According to r2SCAN, the AlIrLa(10-10) surface [P-62m] (12.2 Å slab) has an average nearest-neighbor distance of 2.726 angstrom, a geometric slab thickness excluding atomic radii of 11.22 angstrom and a shortest interatomic distance of 2.546 angstrom.
At the r2SCAN level, the (110) surface of TaNb4CN4 [I4mm] (4.4 Å film) shows an average nearest-neighbor distance of 2.156 angstrom, a geometric slab thickness excluding atomic radii of 2.616 angstrom and a shortest interatomic distance of 2.106 angstrom.
According to r2SCAN, the V7Ge(100) surface [I4/mmm] (10.5 Å slab) has an average nearest-neighbor distance of 2.481 angstrom, a geometric slab thickness excluding atomic radii of 8.817 angstrom and a shortest interatomic distance of 2.404 angstrom.
According to r2SCAN, the MoTa3As3P(010) surface [Cm] (8.4 Å slab) has an average nearest-neighbor distance of 2.492 angstrom, a geometric slab thickness excluding atomic radii of 6.925 angstrom and a shortest interatomic distance of 2.343 angstrom.